Calculated properties

ordered Sn₀.₅Ge₀.₅O₂ [Cmmm] by HSE → theoretical lowest direct bandgap 3.06 eV, calculated density 6.66 g/cc, signed distance to the hull of all other phases (positive above) 51 meV/atom
SrAg₂I₄ [I422] by HSE → theoretical lowest direct bandgap 3.50 eV